Calculated properties

An In-on-Hf substitution next to the O vacancy in baddeleyite-type hafnium oxide (O site with 3 Hf ligands, mean bond length 2.08 Å, net spin moment 0 μB when the charge is -1 and 1 μB when it is -2) was studied in DFT-HSE06 (remark: from an extrapolated curve; such barriers missed their lab check, and real ones can be far lower), where its Marcus barrier for electron capture in charge state -1 equals 0.11 eV.